Calculated properties

bare NiAl(110), surface Ni atom (bonded to 6 Al and 4 Ni, and to Si and I of the adsorbate; 0.1 Å above the adsorbate-free surface's top heavy atom) beside reacted SiI4 (split into Si (on Al and Ni) and 4 × I (on Al and Ni)), coverage 1.08 per nm² by r2SCAN on r2SCAN+rVV10 geometries (remark: other products may be lower) -> Bader effective charge of nickel in the ground state -1.29 e, Ni Bader charge (core-hole state, incl. hole charge) -0.52 e
Sb in place of one Si atom 4.4 Å below the Si-terminated tetragonal WSi2(112) surface by RPBE on rescaled rev-vdW-DF2 geometries (remark: the same calculation in rev-vdW-DF2 missed its lab check on pure metals) -> substitution energy E_sub with SbH3 gas minus 3/2 H2 as the Sb reservoir and solid Si as the Si reservoir 1.09 eV
B3-type ZnO with Sr at 25% cation-site occupancy, zero external stress, random alloy modelled by one Zn36Sr12O48 SQS by r2SCAN+rVV10 -> cell volume normalized per cation site 26.66 Å^3
two-atom system of uncharged V and Co in free space, lowest electronic state found, head-on collision, vs. center-of-mass energy by scalar-relativistic PBE0 (remark: not checked against measurements) -> minimum internuclear distance at a collision energy of 1 eV 1.532 angstrom, minimum internuclear distance at a collision energy of 3 eV 1.423 angstrom, minimum internuclear distance at a collision energy of 10 eV 1.269 angstrom, minimum internuclear distance at a collision energy of 30 eV 1.103 angstrom, minimum internuclear distance at a collision energy of 100 eV 0.890 angstrom, minimum internuclear distance at a collision energy of 300 eV 0.693 angstrom
hexagonal Laves phase ScOs2, (0001) single crystal, transport along [11-20], fully diffuse surface scattering (p = 0) by r2SCAN + a Boltzmann size-effect model (remark: not checked against measurements; its bulk resistivity comes from a calculation that missed its lab check; the mean free path is too short for Boltzmann transport to be reliable) -> ρ(295 K) of a square wire, w = h = 5 nm 136 μΩ cm, ρ(295 K) of a square wire, w = h = 10 nm 120 μΩ cm, ρ(295 K) of a square wire, w = h = 20 nm 112 μΩ cm
surface reaction HCOOH_ads → CHOH_ads + O_ads on Mo(110) with 10.7 × 10¹⁴ cm⁻² of preadsorbed F, supercell area of 1.12 nm² by rev-vdW-DF2 (remark: this method missed its lab check on clean surfaces' barriers; the layer rearranges into a higher form than its reference, and a lower one may exist; the layer has a lower arrangement that the search missed; the barrier may be far too high, as the top wasn't joined to the reactant; no saddle, as the path falls straight to the products) -> energy barrier of the proposed pathway from the adsorbed reactant 0.44 eV, maximum of the proposed path's energy profile (separately adsorbed products set to zero) 1.53 eV
reaction Al(CH3CH(CH2)CH3)(Me-amd)* → Al(CH3CH(CH2)CH3)* + Me-amd* on Al-terminated RuAl(100), Me-amd: N,N'-dimethylacetamidinate by rev-vdW-DF2 (remark: this method puts whole depositions too far uphill) -> ΔE_r (each adsorbed species calculated separately) 0.47 eV
gaseous IrOBr3, name: tribromooxoiridium by ωB97M-V//ωB97X-D3(BJ) (remark: not checked against measurements) -> IE_v 9.79 eV, adiabatic ionization energy 9.67 eV, vertical electron affinity (VEA) 3.07 eV, electron affinity E(optimized neutral) − E(optimized anion) 3.69 eV, first VDE of the corresponding monoanion 4.47 eV
4H-silicon carbide, manganese substituting for silicon (Mn(Si)), 4H polytype, charge -1, spin 2, on the quasi-cubic site of Si, about Cs symmetry, nucleus: Si with 4 C at 1.87 to 1.91 Å, 3.1 Å from the atom with the most spin, mean of 3 alike by PBEsol on HSE06 geometries (remark: the isotropic part lacks core polarization) -> A_iso(²⁹Si) -10.0 MHz, anisotropic part b of the silicon-29 hyperfine interaction (where A∥ = a + 2b) -0.67 MHz
formation of AlF2* and CH3CH(CH2)CH3* from Al(CH3CH(CH2)CH3)F2* on the Al3Ta(110) surface terminated by aluminum by harmonic transition-state theory on optB88-vdW//rev-vdW-DF2 (remark: the same calculation in rev-vdW-DF2 missed its lab check on barriers; an earlier saddle may be higher) -> 200 °C forward rate constant, log10(k/s⁻¹) 2.0, 300 °C forward rate constant, log10(k/s⁻¹) 3.9, 400 °C forward rate constant, log10(k/s⁻¹) 5.2, log10 k_b (s⁻¹ per site, unit coverages) at 300 °C 10.4, log₁₀ of the surface reaction probability per collision from the gas phase at 300 °C 0.0
the gas-phase dissociative electron attachment e⁻ + PO2I → POI⁻ + O by r2SCAN-D4//ωB97X-D3(BJ) (remark: not checked against measurements) -> minimum energy thermochemically required for the reaction at 0 K 3.29 eV
HfO2(-111) (monoclinic, clean surface), ordered monolayer of the thiol C7H8S (R-SH → RS* + H*, R = benzyl, H* on a surface anion), areal density 4.58 nm⁻², 2-molecule supercell by rev-vdW-DF2 (remark: this kind of calculation missed its lab check; protons moved, so the layer isn't quite the equation's product) -> monolayer thickness d between the uppermost atoms of the uncoated substrate and of the molecules, neglecting H 6.3 angstrom
monoclinic zirconia (P21/c, No. 14), chlorine substituting for oxygen neighboring an oxygen vacancy (Cl(O)–V(O)), charge +3, on the O site with 3 Zr at 2.05 to 2.16 Å, atom: O with 4 Zr at 2.03 to 2.33 Å, 3.0 Å from the defect by DFT-r2SCAN -> ground-state partial charge on oxygen from Bader analysis -1.33 e, defect-induced change in the Bader charge on oxygen 0.03 e
clean Ag(100) surface after uptake of 0.8 Cl atoms/nm², reaction 1/2 Cl2(g) → Cl(surface), 1.33 nm² supercell by r2SCAN+rVV10 (remark: this method missed its lab check) -> average reaction energy from zero to this coverage -2.17 eV
gas-phase ion-pair formation e⁻ + GaHMeCl → GaHCl⁺ + CH3⁻ + e⁻ by ωB97M-V//ωB97X-D3(BJ) (remark: not checked against measurements) -> minimum energy thermochemically required for the reaction at 0 K 10.65 eV
the gas-phase dissociation Ge(OMe) → Ge + OCH3 by PBE0-D3(BJ)//ωB97X-D3(BJ) (remark: not checked against measurements; an atom's spin-orbit lowering may be too small) -> bond dissociation energy D_0 3.54 eV
gas-phase ligand exchange Hf(N(CH3)2)4 + AlH3 → HfH(N(CH3)2)3 + AlH2(N(CH3)2) by collision-limit rate theory on r2SCAN-D4//ωB97X-D3(BJ) (remark: not checked against measurements; no saddle was found, and the real rate may be far lower; the pair may be trapped as a complex) -> log10 rate constant (upper bound, cm3 molecule-1 s-1, 100 °C, high-P limit) -9.4, log10 rate constant (upper bound, cm3 molecule-1 s-1, 200 °C, high-P limit) -9.3, log10 rate constant (upper bound, cm3 molecule-1 s-1, 300 °C, high-P limit) -9.3, log10 rate constant (upper bound, cm3 molecule-1 s-1, 400 °C, high-P limit) -9.3
a 6-atom Al cluster on Cu(111), lowest form found, unreacted with the surface by DFT-PBEsol (remark: the same calculation in r2SCAN+rVV10 missed its lab check; a larger cell may hold a lower, longer shape; a cluster changed between flat and heaped in this method) -> cluster binding energy per atom vs. separated adatoms on the surface (positive = bound) 0.49 eV, E_detach (one atom to an isolated adatom) 0.78 eV, energy per metal atom referenced to the bulk phase of the metal -0.07 eV, mean adsorption energy per atom relative to free atoms (positive = exothermic) 3.88 eV, splitting energy into 4-atom + 2-atom adsorbed clusters 1.33 eV, splitting energy into 3-atom + 3-atom adsorbed clusters 1.37 eV
Si(110) surface covered with adsorbed hydrogen, neutral As atom on Si's site, 1.25 nm² supercell by r2SCAN+rVV10 (remark: this method missed its lab check) -> surface segregation energy from the 6th atomic layer, negative if favorable 0.43 eV, 6th-to-2nd-layer segregation energy, negative when segregation is favoured 0.11 eV, ΔE_seg from layer 6 to layer 3, negative when the atom prefers layer 3 0.04 eV, segregation energy from the sixth to the fourth atomic layer, negative if favourable 0.00 eV, segregation energy from the sixth atomic layer to the top atomic layer, with that site's H gone to the gas as ½ H2 (negative if favourable) -0.95 eV
amorphous In-Ga-Zn oxide (In:Ga:Zn = 5:1:6), Zn atom (neighbours O at 1.98, 1.98, 2.04, 2.08 and 2.43 Å; nearest metal Zn at 2.90 Å), defect-free, quenched sample 4 by HSE06 ΔSCF on r2SCAN geometries (remark: not checked against measurements; a learned potential made the glass) -> E_B(Zn 2p) − ⟨E_B(Zn 2p, defect-free film)⟩ 0.07 eV
reaction YI3(g) → YI2(g) + I(g) by PBE0-D3(BJ)//ωB97X-D3(BJ) (remark: not checked against measurements) -> bond dissociation energy D_0 3.88 eV
W (Im-3m), free-standing 3.01 nm thick (100) film, 19 atomic layers, 300 K, current along [001] by PBEsol on rescaled r2SCAN geometries (remark: not checked against measurements) -> width-normalised Sharvin conductance G_Sh/W 28.9 G₀/nm, ballistic conductance normalised to cross-sectional area 0.747 ×10¹⁵ S/m², area-normalized ballistic conductance relative to bulk 0.755, bulk-normalized conductivity (CRTA, same τ as bulk) 0.439
gallium arsenide (GaAs) (F-43m, No. 216), strained along the (111) plane normal, no lateral cell relaxation by HSE06 on r2SCAN geometries (remark: past the first instability in r2SCAN; on a coarse k-mesh that may miss the band edges) -> E_g at the highest stress reached with r2SCAN 0.24 eV
wurtzite-structure BeO with 33.3% of its cation sites occupied by Zn, zero external stress, random alloy modelled by one Be32Zn16O48 SQS by r2SCAN+rVV10 (remark: not checked against measurements) -> clamped static relative permittivity perpendicular to the c axis 8.04, ε_33^S (static) 8.86, ε_∞ perpendicular to c 3.34, ε_∞ parallel to c 3.42